According to GFN1-xTB (tight binding), ordered In0.5Ga0.5N (P3m1) (+1.5% isotropic strain within the (11-20) plane) has an energy relative to the unstrained structure of 3.340 meV per atom and a ⟨σ∥⟩ (tension positive) of 2.364 GPa.
According to MACE-MPA-0 (machine-learned potential), ordered NiGe0.5Si0.5 (Pmc21) (uniaxially strained by -1.5% along [100]) has an energy relative to the unstrained structure of 0.514 meV per atom and a uniaxial stress (+ tensile, − compressive) of -0.845 GPa.
According to SevenNet-0 (machine-learned potential), In3P2As (P3m1) (+1% isotropic strain within the (0001) plane) has an energy relative to the unstrained structure of 1.725 meV per atom and a ⟨σ∥⟩ (tension positive) of 0.974 GPa.
At the DFT-r2SCAN level, Rb2PtI6 (Fm-3m) (-3% isotropic strain within the (001) plane) shows an energy relative to the unstrained structure of 4.913 meV per atom and a ⟨σ∥⟩ (tension positive) of -0.714 GPa.
According to SevenNet-0 (machine-learned potential), Ir3Ni3Cd8 (C2/m) (+1.6% isotropic strain within the (010) plane) has an energy relative to the unstrained structure of 2.804 meV per atom and a ⟨σ∥⟩ (tension positive) of 1.529 GPa.
At the MEAM (force field) level, FePd (P63/mmc) (+1% biaxial strain in the (0001) plane) shows an energy relative to the unstrained structure of 2.455 meV per atom and a ⟨σ∥⟩ (tension positive) of 2.799 GPa.
According to MACE-MPA-0+D3(BJ) (machine-learned potential), Ba3ZrTi2O9 (Cmmm) (uniaxially strained by -3% along [100]) has an energy relative to the unstrained structure of 10.52 meV per atom and a uniaxial stress (+ tensile, − compressive) of -8.401 GPa.
According to DFT-PBE, Ag5CuSn2 (Pmm2) (-3% isotropic strain within the (010) plane) (remark: doubtful) has an energy relative to the unstrained structure of 10.40 meV per atom.
At the DFT-r2SCAN level, LaSO (Cmce) (-1.5% isotropic strain within the (001) plane) shows an energy relative to the unstrained structure of 4.903 meV per atom and a ⟨σ∥⟩ (tension positive) of -2.638 GPa.
According to DFT-PBEsol, ordered Zr0.5Ti0.5O2 (I-4m2) (+1% strain along the [110] axis, no transverse cell relaxation) has an energy relative to the unstrained structure of 0.898 meV per atom and a uniaxial stress (+ tensile, − compressive) of 2.693 GPa.
According to GFN1-xTB (tight binding), a 2D form of WS2 (+1% in-plane uniaxial strain perpendicular to the shortest lattice vector) has an energy relative to the unstrained structure of 1.019 meV per atom and a σ2D (uniaxial, tensile positive) of 1.085 N/m.
At the PET-OMAD-S+D3(BJ) (machine-learned potential) level, ordered In0.6Al0.4As (R3m) (+2% (0001) biaxial strain, out-of-plane dimension fixed) shows an energy relative to the unstrained structure of 9.305 meV per atom and a ⟨σ∥⟩ (tension positive) of 2.770 GPa.
At the DFT-PBE level, Al2NP (P3m1) (uniaxially strained by -1.2% along [1-100]) shows an energy relative to the unstrained structure of 1.072 meV per atom and a uniaxial stress (+ tensile, − compressive) of -1.888 GPa.
According to PBE+D3(BJ), zinc-blende BeSe (F-43m) (uniaxially strained by -2.4% along [111]) has an energy relative to the unstrained structure of 5.154 meV per atom and a uniaxial stress (+ tensile, − compressive) of -4.089 GPa.
At the DFT (LDA) level, Bi3SbSe3Te3 (Cm) (+3% isotropic strain within the (001) plane) shows an energy relative to the unstrained structure of 9.684 meV per atom and a ⟨σ∥⟩ (tension positive) of 1.642 GPa.
According to CHGNet 0.3.0 (machine-learned potential), HfZr2SnO8 (Amm2) (-1% isotropic strain within the (010) plane) has an energy relative to the unstrained structure of 1.443 meV per atom and a ⟨σ∥⟩ (tension positive) of -2.154 GPa.
According to revPBE+D3(BJ), Cd4Hg2SeS5 (P3m1) (+3% isotropic strain within the (11-20) plane) (remark: doubtful: it includes the strain energy of another functional's geometry) has an energy relative to the unstrained structure of 8.229 meV per atom.
According to PET-OMAD-S (machine-learned potential), tetragonal Ta5Si3 (-1% isotropic strain within the (110) plane) has an energy relative to the unstrained structure of 4.066 meV per atom and a ⟨σ∥⟩ (tension positive) of -4.242 GPa.
According to rVV10, ZnPbO2 (P4mm) (+2% uniaxial strain along [100]) has an energy relative to the unstrained structure of 0.078 meV per atom and a uniaxial stress (+ tensile, − compressive) of -0.004 GPa.
According to PET-OMat-S (machine-learned potential), MnZnO2 (Pmc21) (-3% biaxial strain in the (001) plane, other dimensions held) has an energy relative to the unstrained structure of 20.13 meV per atom and a ⟨σ∥⟩ (tension positive) of -8.553 GPa.
According to PET-MAD-S 1.6+D3(BJ) (machine-learned potential), GeSi4C5 (P3m1) (-0.5% biaxial strain in the (0001) plane) has an energy relative to the unstrained structure of 0.923 meV per atom and a ⟨σ∥⟩ (tension positive) of -2.850 GPa.
At the DFT-r2SCAN level, SnS2 (I-42d) (+2.4% isotropic strain within the (001) plane) shows an energy relative to the unstrained structure of 0.648 meV per atom and a ⟨σ∥⟩ (tension positive) of 0.153 GPa.
At the DFT (LDA) level, a 2D form of CuAlPBr (under an in-plane biaxial strain of -1%) shows an energy relative to the unstrained structure of 0.959 meV per atom and a mean normal membrane stress (tension positive) of -0.694 N/m.
At the MACE-MPA-0 (machine-learned potential) level, KCa4AsO3 (P-6m2) (-3% (10-10) biaxial strain, out-of-plane dimension fixed) shows an energy relative to the unstrained structure of 12.77 meV per atom and a ⟨σ∥⟩ (tension positive) of -3.067 GPa.
At the SevenNet-l3i5 (machine-learned potential) level, Ba2HfPbO6 (P4/mmm) (uniaxially strained by +3% along [100]) shows an energy relative to the unstrained structure of 8.620 meV per atom and a uniaxial stress (+ tensile, − compressive) of 5.685 GPa.
According to PET-OMat-S (machine-learned potential), ordered Mg0.5Cd0.25Zn0.25O (P4/mmm) (uniaxially strained by +1% along [110]) has an energy relative to the unstrained structure of 0.629 meV per atom and a uniaxial stress (+ tensile, − compressive) of 1.868 GPa.
According to PET-OMat-S+D3(BJ) (machine-learned potential), ordered Sc0.5In0.5N (P3m1) (+0.75% isotropic strain within the (0001) plane) has an energy relative to the unstrained structure of 1.018 meV per atom and a ⟨σ∥⟩ (tension positive) of 1.421 GPa.
At the CHGNet 0.3.0 (machine-learned potential) level, ordered In0.75Ga0.25N (P3m1) (+2.4% isotropic strain within the (10-10) plane) shows an energy relative to the unstrained structure of 8.142 meV per atom and a ⟨σ∥⟩ (tension positive) of 3.613 GPa.
At the PET-MAD-S 1.6+D3(BJ) (machine-learned potential) level, NaLuS2 (R-3m) (+4.5% uniaxial strain along [1-100]) shows an energy relative to the unstrained structure of 13.88 meV per atom and a uniaxial stress (+ tensile, − compressive) of 4.672 GPa.
At the DFT-PBE level, GeSi2N4 (Cc) (uniaxially strained by +1.6% along [100]) shows an energy relative to the unstrained structure of 1.720 meV per atom and a uniaxial stress (+ tensile, − compressive) of 3.435 GPa.
At the PET-OMAD-S (machine-learned potential) level, Fe2Si5 (P4/mmm) (-3% isotropic strain within the (001) plane) shows an energy relative to the unstrained structure of 27.36 meV per atom and a ⟨σ∥⟩ (tension positive) of -12.09 GPa.
At the PET-OMat-S (machine-learned potential) level, ordered Mg0.5Cd0.5GeP2 (I-4) (-2.4% isotropic strain within the (001) plane) shows an energy relative to the unstrained structure of 7.775 meV per atom and a ⟨σ∥⟩ (tension positive) of -2.309 GPa.